Calculated properties

We ran DFT (LDA) on Pb₂AlTaO₆ [Fm-3m, cubic] and found that its electron effective mass m* is 0.26 m_e.
When Ga₇P₄As₂Sb [R3m, rhombohedral] is calculated with DFT (r2SCAN) (remark: doubtful: the gap is so narrow that the bands may be inverted), the electron effective mass m* is 0.19 m_e.
We ran MVS on MgHgSi2P4 [I-4] and found that its electron effective mass m* is 0.43 m_e.
When Pb₄SnTe₅ [I4/mmm, tetragonal] is calculated with DFT (PBEsol), the electron effective mass m* is 0.12 m_e.
We ran DFT (PBEsol) on Cu2GaBSe4 [I-4] and found that its electron effective mass m* is 0.10 m_e.
We ran DFT (PBEsol) on Sr2PtSe [R-3m] and found that its electron effective mass m* is 0.22 m_e.
We ran PBEsol+D3(BJ) on Cs₃H₂F [Immm, orthorhombic] (remark: doubtful) and found that its electron effective mass m* is 0.62 m_e.
When SbSeI [P63mc] is calculated with r²SCAN+D3(BJ), the electron effective mass m* is 2.70 m_e.
When GaB₃Sb₃As [Pmm2, orthorhombic] is calculated with DFT (r2SCAN), the electron effective mass m* is 0.27 m_e.
We ran DFT (LDA) on TlGa3Al2P6 [P3m1] (remark: doubtful) and found that its electron effective mass m* is 0.18 m_e.
We ran DFT (PBEsol) on NbFeP [F-43m, cubic] and found that its electron effective mass m* is 0.27 m_e.
We ran DFT (LDA) on TaIrSi [F-43m, cubic] and found that its electron effective mass m* is 0.23 m_e.
We ran DFT (PBEsol) on In₂Al₂S₂TeSe [Pm, monoclinic] and found that its electron effective mass m* is 0.33 m_e.
When HfGe₂Si₃N₈ [R-3m, rhombohedral] is calculated with GLLB-SC, the electron effective mass m* is 0.27 m_e.
When Ga₄AlP₅ [R3m, rhombohedral] is calculated with DFT (r2SCAN), the electron effective mass m* is 0.35 m_e.
When SrCdH₂O₂F₂ [Pm, monoclinic] is calculated with DFT (PBEsol), the electron effective mass m* is 0.46 m_e.
We ran DFT (r2SCAN) on Rb₂CaThTe₄ [P2/m, monoclinic] and found that its electron effective mass m* is 0.72 m_e.
When GaBi₃SeTe₅ [Pm, monoclinic] is calculated with hybrid DFT (HSE06), the electron effective mass m* is 0.24 m_e.
When AuBGeO4 [I-4] is calculated with HLE17, the electron effective mass m* is 0.41 m_e.
We ran WC on GaNbO₄ [F-43m, cubic] and found that its electron effective mass m* is 3.32 m_e.
When K₂TiF₄Cl₂ [C2/m, monoclinic] is calculated with DFT (LDA) (remark: doubtful), the electron effective mass m* is 6.45 m_e.
We ran DFT (LDA) on CaMg₂PAs [P3m1, trigonal] and found that its electron effective mass m* is 0.38 m_e.
We ran r²SCAN+rVV10 on PtNi₃O₆ [R3, rhombohedral] and found that its electron effective mass m* is 2.35 m_e.
We ran DFT (r2SCAN) on Cs₂La₂ZnCdTe₆ [Amm2, orthorhombic] and found that its electron effective mass m* is 0.39 m_e.